DFT results

PtAl3 (Pnma), (100) surface, 10.2 Å film
functional: MACE-MPA-0 (machine-learned potential)
E_surf: 1.44 J/m^2

Pd2CuAl (I4/mmm)
functional: HSE
theoretical band gap: 0.00 eV